Calculations on CoNi2Te2 (Ibam) with PBEsol (remark: without LO-TO splitting) yield a highest optical phonon frequency at Γ of 324 cm⁻¹. Calculations on Sc5GeSe3S2 (Cm) with PET-OMAD-S (machine-learned potential) yield a polycrystalline shear wave velocity of 3.248 km s⁻¹ and a Debye temperature from elastic constants of 391.7 K. With mBEEF, we obtain for a (10-11) slab of rhombohedral Pt2RhSn4 (R-3m) (10.9 Å film) (remark: doubtful: it includes the strain energy of another functional's geometry) a γ_surf of 0.90 J/m^2. Calculations on monoclinic ordered Sr0.75Ca0.25O3 (C2) with PBEsol yield a mixing energy relative to SrO3 and CaO3 in the Aea2 structure of 1.317 meV per atom and a direction-averaged hole mass mh (harmonic mean) of 2.124 m0.